Computed values

Within AM05, a Vac_B⁰ center (site 1 of 3) in Ti3WMo2B4 (#38) (30-site supercell) is found to have a density of states within about 0.4 eV of the Fermi energy of 0.454 states/eV per atom.

Within HSE06, Al2B5N7 (#160) is found to have a calculated widest band gap in the vicinity of the Fermi level of 4.251 eV and a calculated energy of the lowest unoccupied state relative to the highest occupied state of 4.251 eV.

Ag3BiSe4 (#12) was studied in HSE06, where its density of states within about 0.4 eV of the Fermi energy equals 0.305 states/eV per atom.

Within LDA, GdCu2In (110) (#225) (9.3 Å thin film) is found to have a density of states within about 0.2 eV of the Fermi energy of 0.799 states/eV per atom, a spin polarization P close to the Fermi level of -25.50 % and a maximum site-projected spin moment of 6.934 Bohr magnetons.

Ir2AlGaO8 (#44) was studied in HISS, where its volume per atom equals 10 Å3/atom.

A La_Ca center in Ca2Ni4InSb3 (#21) (1 out of 6) was studied in PBEsol, where its density of states within about 0.4 eV of the Fermi energy equals 0.556 states/eV per atom.

HfIrSb (P-42m) was studied in PET-OMat-S (machine-learned potential), where its bulk modulus K equals 144 GPa.

A 2D sheet of Bi2OS2 was studied in HSE06, where its cell length a equals 4.226 Å, its lattice constant b equals 10.40 Å and its thickness between the outermost atoms equals 3.393 Å.